- AlN, substitutional Ag impurity at the Al site, charge 0, spin 1, about C1 symmetry, nucleus: N with 3 Al at 1.87 to 1.89 Å and 1 Ag at 2.17 Å, with the most spin: HSE06 hybrid DFT isotropic ¹⁴N hyperfine coupling a 10.1 MHz, axial ¹⁴N hyperfine coupling b (A∥ = a + 2b) 11.3 MHz, quadrupole coupling eQVzz/h of ¹⁴N 4.15 MHz, field-gradient asymmetry η 0.08, net spin on the atom (in its Voronoi cell) 0.471 electrons, net s spin on the atom (in its PAW sphere) 0.013 electrons